Relaxed structures from a DFT study of Ga on Al's site near the interface of amorphous Al2O3 on amorphous InGaZn4O7

They can include metastable forms and reference structures, such as a clean host or a free molecule. Learned potentials proposed many of the starting structures, and made any amorphous part.

A periodic cell (Al103Ga23In22O310Zn88), relaxed in HSE06:
546
Lattice="11 11 0 -11 11 0 0 0 25.5228" pbc="T T T"
Zn 3.602 4.423 0.044
Al 3.621 12.349 0.031
Zn 3.569 15.393 0.036
Al -7.373 12.328 0.068
Zn 0.535 1.293 0.226
O -2.433 7.763 0.168
Zn 0.56 12.345 0.177
O -5.448 14.923 0.176
O 5.518 14.887 0.162
O -2.438 18.759 0.16
Al -0.325 4.589 0.337
Zn 2.256 6.963 0.331
Al -0.312 15.591 0.329
Zn -0.476 7.906 0.422
Zn -5.91 8.636 0.36
Zn 5.094 8.635 0.358
Zn 2.24 17.977 0.36
Zn -0.482 18.911 0.411
Ga -4.348 11.498 0.499
Ga 6.647 11.498 0.49
O -3.991 9.73 0.566
O 7.01 9.731 0.561
In -3.431 5.83 0.662
In -3.436 16.82 0.657
O -7.798 8.841 0.768
O 3.203 8.838 0.76
O 3.002 5.628 1.43
O -4.991 7.207 1.412
O 6.012 7.204 1.412
Zn -2.374 13.296 1.413
Zn 8.621 13.283 1.421
O 2.999 16.615 1.421
O -7.011 12.836 1.719
O 3.96 12.863 1.688
O -0.559 12.556 1.82
O -0.573 1.541 1.86
O -3.222 3.972 2.058
O -0.133 4.485 2.119
O 0.862 7.607 2.091
In -3.252 8.453 2.105
In 7.753 8.452 2.098
O -4.116 12.357 2.105
O 6.866 12.358 2.098
O -3.218 14.977 2.064
O -0.126 15.481 2.111
O 0.87 18.604 2.088
In -5.267 14.194 2.271
In 5.725 14.198 2.258
Zn 4.47 6.528 2.384
Zn 4.463 17.527 2.376
O -2.36 6.581 2.545
O -2.345 17.586 2.544
Zn 1.363 5.712 2.565
Zn -8.632 8.904 2.613
Zn 2.37 8.898 2.595
Zn 1.367 16.704 2.569
Zn -0.286 10.897 2.784
Zn 10.739 10.889 2.838
O -1.462 9.357 2.943
O -1.462 20.36 2.949
O -9.307 10.685 3.038
O 1.682 10.683 3.039
Ga 3.059 11.964 3.043
Ga -7.936 11.955 3.072
Zn 0.339 2.799 3.159
Zn 0.339 13.797 3.151
O 4.874 4.873 3.308
O 4.88 15.879 3.302
Zn -0.504 7.7 3.542
Zn -0.507 18.696 3.534
In -2.061 4.824 3.634
O -7.203 7.915 3.621
O 3.794 7.919 3.619
O -4.039 9.58 3.633
O 6.955 9.576 3.624
In -2.056 15.827 3.636
O 2.186 2.453 3.797
O 4.399 11.017 3.844
Zn 6.305 11.642 3.849
O 2.183 13.448 3.793
O -6.585 11.01 3.863
Zn -4.681 11.645 3.858
O 1.958 5.47 4.442
Zn -5.713 8.949 4.442
Zn 5.293 8.937 4.439
O -5.433 13.542 4.364
O 5.544 13.546 4.356
O 1.965 16.459 4.442
In 3.435 3.868 4.637
Ga -2.357 10.003 4.59
Ga 8.632 9.999 4.589
In 3.45 14.857 4.627
O -0.786 3.401 4.69
O -0.785 14.398 4.682
Zn -5.237 5.716 4.834
O 10.271 11.145 4.808
O -0.725 11.159 4.776
Zn -5.242 16.711 4.836
O 0.925 8.385 4.87
O 0.919 19.368 4.865
O -1.039 6.308 5.014
O -1.033 17.299 5.019
Zn 2.61 7.319 5.079
Zn 2.609 18.313 5.077
Zn 1.031 10.334 5.155
O -3.415 5.012 5.282
Zn -10.012 10.301 5.284
O 7.666 11.418 5.348
O -3.415 16.019 5.282
O -3.324 11.413 5.365
O -4.648 7.365 5.56
O 6.34 7.364 5.561
In 0.387 4.838 5.737
Zn -6.73 11.472 5.743
Zn 4.253 11.463 5.731
In 0.394 15.827 5.734
O -2.071 8.624 5.776
O -2.082 19.616 5.77
Ga -2.872 6.858 5.905
Zn -1.58 12.532 5.941
Zn 9.417 12.536 5.942
Ga -2.884 17.857 5.906
O -6.359 15.635 6.087
O 4.642 15.64 6.083
O -5.911 9.735 6.21
O 5.092 9.74 6.195
O -8.582 11.233 6.219
O 2.399 11.216 6.209
In -4.547 14.219 6.186
In 6.446 14.216 6.182
In -0.256 7.947 6.598
In -0.269 18.919 6.595
O 1.807 3.594 6.678
O 1.804 14.58 6.68
O 3.243 7.729 6.852
Zn -4.363 10.798 6.921
Zn 6.63 10.807 6.911
O 3.244 18.728 6.85
Zn 1.523 1.671 7.04
O -5.617 12.456 7.034
O 5.366 12.457 7.019
Zn 1.516 12.657 7.04
O 8.184 13.449 7.146
O -2.807 13.458 7.147
Zn -5.67 8.121 7.232
Zn 5.316 8.133 7.233
O 0.558 6.165 7.418
O 0.563 17.155 7.422
O 0.73 20.487 7.445
O 0.739 9.45 7.53
Zn -8.215 9.587 7.455
Zn 2.753 9.585 7.462
O -0.295 1.475 7.603
O -0.301 12.465 7.605
O -2.267 6.906 7.729
O -2.26 17.911 7.726
Zn 4.687 5.12 7.974
Zn 4.686 16.113 7.973
Zn 2.321 6.793 8.244
O -4.742 15.046 8.191
O 6.258 15.042 8.188
Zn 2.329 17.784 8.239
Ga 1.973 3.842 8.534
O -5.399 6.753 8.542
O 5.605 6.761 8.539
O -4.227 9.648 8.461
O 6.768 9.657 8.453
Ga 1.971 14.833 8.533
Zn -1.296 2.862 8.553
Zn -6.761 12.188 8.588
Zn 4.238 12.183 8.582
Zn -1.296 13.859 8.555
Zn 0.044 21.83 8.647
Zn 0.038 10.831 8.661
Zn -3.688 5.63 8.834
Zn -4.005 13.37 8.807
Zn 6.996 13.369 8.807
Zn -3.689 16.631 8.841
O -7.16 10.306 8.932
O 3.836 10.301 8.925
O -8.439 13.127 8.902
O 2.559 13.12 8.902
Zn -0.75 5.725 8.961
Zn -0.748 16.72 8.964
O 3.119 5.127 9.118
In -2.662 8.513 9.141
In 8.328 8.517 9.135
O 3.117 16.121 9.118
O -2.208 4.47 9.348
O -2.209 15.471 9.35
O 0.4 4.018 9.428
O 0.398 15.01 9.429
O -1.496 10.128 9.712
O 9.512 10.124 9.697
O 2.37 7.735 9.87
O -5.313 12.409 9.941
O 5.687 12.407 9.936
O 2.353 18.749 9.852
Zn -5.292 10.243 10.099
Zn 5.706 10.245 10.096
O -2.439 13.046 10.085
O 8.564 13.044 10.081
O -0.542 7.126 10.277
O -9.823 10.964 10.254
O 1.175 10.969 10.267
O -0.54 18.125 10.276
O -3.456 7.095 10.417
Zn -5.463 7.278 10.404
Zn 5.532 7.281 10.402
O -3.456 18.097 10.414
In -8.146 9.614 10.698
In 2.851 9.614 10.695
Ga -2.434 11.376 10.834
Ga 8.573 11.372 10.822
In -8.854 12.691 10.984
In 2.148 12.692 10.987
Ga -2.573 3.68 11.114
Ga 1.097 7.264 11.074
Ga -2.575 14.681 11.115
Ga 1.099 18.264 11.07
Zn 3.473 5.107 11.238
O -6.234 8.842 11.245
O 4.767 8.848 11.244
Zn 3.478 16.103 11.238
Zn 0.408 4.403 11.394
Zn -0.213 9.975 11.41
O -3.826 10.398 11.387
O 7.184 10.389 11.373
Ga -5.595 13.474 11.403
Ga 5.407 13.47 11.399
O -4.392 14.894 11.365
O 6.61 14.891 11.364
Zn 0.409 15.402 11.394
Zn -0.211 20.968 11.401
O -7.296 14.183 11.501
O 3.707 14.18 11.499
Zn -2.012 6.959 11.736
Zn -2.011 17.96 11.732
O -7.521 11.316 11.828
O 3.486 11.316 11.823
O -1.4 4.934 11.852
O -6.049 6.143 11.95
O 4.949 6.146 11.948
O -1.398 15.934 11.85
O 1.202 8.815 12.05
O 1.206 19.814 12.049
O 1.711 5.771 12.059
O 1.715 16.771 12.054
O 0.73 2.657 12.159
O -1.206 11.432 12.18
O 9.8 11.427 12.169
O 0.733 13.659 12.162
O -1.589 8.655 12.659
O -1.586 19.655 12.654
Zn -4.526 5.298 12.786
Zn -4.53 16.3 12.785
O -2.533 2.635 12.896
O -2.537 13.64 12.898
Zn -6.263 7.852 12.985
Zn 4.736 7.856 12.983
Zn -3.248 9.588 13.036
Zn 7.754 9.588 13.031
Ga -0.807 1.972 13.124
O -5.373 12.636 13.142
O 5.632 12.634 13.138
Ga -0.809 12.98 13.131
Al -6.886 11.539 13.428
Al 4.119 11.537 13.423
O -2.998 6.24 13.621
O -3 17.241 13.615
Zn 0.028 8.584 13.701
Zn 0.03 19.585 13.7
Zn -1.331 5.288 13.805
Zn -1.334 16.288 13.802
O 3.013 7.54 13.888
O 3.013 18.539 13.887
Al 2.013 6.077 14.041
Al 2.015 17.075 14.036
O -4.657 8.331 14.111
O 6.346 8.335 14.105
Ga -3.884 13.424 14.121
Ga 7.12 13.419 14.12
Zn -6.691 14.256 14.092
Zn 4.315 14.254 14.089
Zn 1.564 2.7 14.157
O 2.73 4.436 14.241
O 0.23 6.676 14.242
Zn 1.57 13.697 14.153
O 2.735 15.434 14.235
O 0.231 17.674 14.236
O -6.772 9.992 14.347
O 4.231 9.992 14.344
O -7.817 12.667 14.293
O 3.189 12.665 14.29
O -4.815 15.069 14.345
O 6.191 15.066 14.345
O 0.194 1.252 14.429
O -0.451 3.744 14.401
O 0.195 12.256 14.431
O -0.456 14.743 14.399
O -3.784 10.641 14.62
O 7.218 10.645 14.615
O 1.244 9.637 14.847
O 1.244 20.636 14.851
Al -3.432 7.319 14.98
Al -8.14 8.923 14.953
Al 2.86 8.928 14.951
Al -3.434 18.319 14.974
Al -5.208 9.766 15.259
Al 5.796 9.768 15.256
Al -10.629 11.009 15.57
Al 0.372 11.009 15.567
O -3.201 12.891 15.774
O 7.802 12.891 15.774
O -1.964 18.83 15.844
O -1.965 7.837 15.852
O 4.343 5.691 16.016
O 1.827 6.014 15.998
O -1.282 10.429 15.968
O 9.717 10.425 15.967
Al -2.871 11.184 15.99
Al 8.13 11.183 15.989
O 4.35 16.689 16.014
O 1.828 17.007 15.991
Al -0.235 3.787 16.118
Al 0.195 6.715 16.065
Al -0.233 14.782 16.115
Al 2.966 15.439 16.149
Al -5.106 15.78 16.061
Al 5.898 15.775 16.061
Al 0.197 17.709 16.058
Al 2.963 4.441 16.155
O -4.182 6.374 16.238
O -6.409 14.247 16.169
O 4.594 14.245 16.166
O -4.196 17.381 16.228
O 1.495 3.266 16.27
O 1.499 14.262 16.264
O -0.897 5.43 16.593
O -7.819 8.406 16.595
O 3.183 8.42 16.594
O -5.669 11.166 16.561
O 5.332 11.167 16.56
O -0.892 16.425 16.592
O -4.646 8.899 16.704
O 6.365 8.905 16.7
O -3.604 4.159 16.982
Al -1.269 8.97 16.973
O -3.602 15.164 16.978
Al -1.27 19.962 16.967
O 0.331 8.196 17.071
O 0.911 11.547 17.068
O -10.097 11.555 17.071
Al -6.157 12.785 17.118
Al 4.844 12.784 17.118
O 0.329 19.186 17.067
O -1.151 2.888 17.249
O -1.15 13.886 17.248
Al 3.505 6.495 17.408
Al 3.511 17.491 17.406
Al 1.619 2.011 17.541
Al -2.457 5.375 17.54
Al 1.623 13.006 17.535
Al -3.035 13.545 17.524
Al 7.966 13.541 17.528
Al -2.446 16.368 17.544
O -3.264 11.006 17.731
O 7.736 11.013 17.731
Al -4.583 7.459 17.798
Al 6.418 7.458 17.789
Al 1.923 8.658 17.831
Al 1.918 19.639 17.832
O 3.065 4.733 17.94
O -7.713 12.536 17.944
O 3.289 12.537 17.946
O 3.071 15.727 17.933
Al -4.918 10.244 17.977
Al 6.081 10.246 17.976
O -4.828 13.342 18.208
O 6.171 13.34 18.211
O -5.98 6.562 18.438
O 5.02 6.564 18.433
O -3.222 6.604 18.571
O 2.418 7.203 18.626
O -3.221 17.599 18.562
O 2.419 18.186 18.625
O -1.516 9.434 18.671
O -1.52 20.431 18.664
O -8.783 10.028 18.826
O 2.214 10.04 18.84
O 1.092 2.95 18.933
O 1.094 13.945 18.927
Al -0.804 3.085 19.1
O -1.837 4.581 19.097
O -5.016 8.822 19.081
O 5.983 8.822 19.074
O -2.209 12.9 19.084
O 8.797 12.898 19.088
Al -0.802 14.077 19.102
O -1.832 15.579 19.1
Al -2.061 11.141 19.238
Al 8.938 11.137 19.232
Al -7.67 11.328 19.236
O -5.911 11.132 19.319
O 5.087 11.132 19.323
Al 3.328 11.341 19.25
Al 2.508 4.194 19.496
Al 2.509 15.186 19.485
Al -5.258 14.104 19.718
Al 5.739 14.103 19.721
O -4.552 4.696 20.055
O 1.132 5.308 20.067
Al -5.811 5.936 20.079
Al 5.191 5.938 20.073
O 0.73 8.418 20.149
Al -0.995 8.509 20.065
O -7.05 14.118 20.103
O 3.944 14.113 20.105
O -4.549 15.698 20.054
O 1.138 16.291 20.073
Al -2.822 16.631 20.148
O 0.729 19.401 20.124
Al -0.997 19.508 20.058
Al -2.822 5.633 20.15
Al 2.026 6.967 20.331
O 10.679 11.243 20.257
O -0.328 11.255 20.262
Al 2.029 17.954 20.331
Al -9.812 10.13 20.413
Al 1.178 10.151 20.42
O -1.664 7 20.466
O -1.677 18.005 20.461
O 3.572 5.588 20.635
Al -5.956 8.645 20.57
Al 5.044 8.647 20.564
O -3.244 10.812 20.556
O 7.757 10.806 20.553
O 3.57 16.581 20.638
O -8.542 11.403 20.774
O 2.445 11.425 20.787
O -0.473 3.04 20.942
Al -4.896 11.346 20.852
Al 6.106 11.347 20.855
O -0.469 14.028 20.94
O -7.686 8.336 20.971
O 3.315 8.342 20.97
O -5.095 13.069 21.142
O 5.904 13.07 21.144
O -5.145 7.16 21.19
O 5.859 7.162 21.181
Al 0.56 4.379 21.419
Al 0.572 15.356 21.422
Al -0.271 1.429 21.639
O -1.483 9.191 21.643
O -1.47 20.192 21.641
O -5.703 9.992 21.657
O 5.301 9.989 21.655
Al -0.254 12.427 21.666
Al -6.736 13.634 21.84
Al 4.258 13.636 21.844
O 2.192 3.782 22.001
O -2.638 5.556 22.02
O 2.19 14.762 22.042
O -2.624 16.552 22.02
O 1.836 6.648 22.132
O 1.835 17.642 22.134
Al -1.973 7.303 22.187
Al -2.593 10.492 22.224
Al 8.408 10.486 22.222
Al -1.972 18.299 22.184
O -10.017 10.017 22.339
O 0.945 10.084 22.358
Al 3.291 5.348 22.5
O -1.764 12.132 22.522
O 9.229 12.131 22.509
Al 3.284 16.338 22.505
Al -8.639 11.291 22.557
Al 2.349 11.326 22.576
Al -8.029 8.072 22.739
Al 2.979 8.076 22.737
O -7.052 12.158 22.769
O 3.959 12.153 22.767
O -6.287 15.08 22.821
O 4.714 15.083 22.818
O 1.053 1.549 22.891
O 1.067 12.622 22.93
O -0.226 4.839 22.954
O -3.367 7.935 23.008
O 7.635 7.947 22.994
O -4.161 11.328 22.992
O 6.841 11.324 22.991
O -0.213 15.814 22.958
O 4.218 6.841 23.15
Al -5.025 7.219 23.08
Al 5.98 7.226 23.07
O -6.79 6.831 23.156
Al -2.053 4.6 23.339
O -0.565 7.501 23.271
Al -2.043 15.59 23.338
O -0.564 18.489 23.266
Al -0.384 9.314 23.368
Al -5.925 10.567 23.383
Al 5.071 10.569 23.377
O -3.441 14.384 23.396
O 7.558 14.384 23.401
Al -0.374 20.303 23.351
O -7.732 9.847 23.484
O 3.258 9.853 23.476
Al -3.1 12.664 23.544
Al 7.903 12.662 23.542
Al 0.819 6.365 23.644
Al 0.822 17.356 23.647
Ga 1.635 3.23 23.771
Al 1.646 14.271 23.766
O 8.974 9.948 23.884
O -2.036 9.951 23.889
Al -4.951 15.226 23.996
Al 6.042 15.219 24
O 2.314 5.135 24.09
O -5.241 8.87 24.082
O 5.759 8.873 24.079
O 2.279 16.093 24.081
O -4.466 5.881 24.211
O 1.934 7.881 24.204
O -4.458 16.889 24.196
O 1.939 18.87 24.214
Al -3.296 8.89 24.548
Al 7.706 8.893 24.542
O 3.011 13.738 24.761
O -7.944 13.75 24.834
Al -8.877 9.571 24.995
Al 2.119 9.575 24.993
O 0.329 3.121 25.132
O -1.93 4.762 25.118
O 0.298 9.543 25.078
O -5.947 11.408 25.081
O 5.049 11.414 25.074
O 0.391 14.17 25.089
O -1.925 15.748 25.119
O 0.302 20.546 25.066
O -2.983 12.478 25.266
O 8.02 12.473 25.266
O 0.352 6.146 25.414
O 0.346 17.157 25.414
O -8.825 11.319 25.502
O 2.177 11.321 25.498
